cubic BAs [F-43m], C on As's site next to a vacancy of B, charge -1, C3v symmetry; r2SCAN (remark: the ground state's spin is unsure; another spin is lower in r2SCAN); mean bond length d_C–B from the defect C to its 3 nearest B atoms (64-atom host supercell, 1×1×1 k-mesh) 1.633 Å; total magnetic moment (spin contribution) 3 μB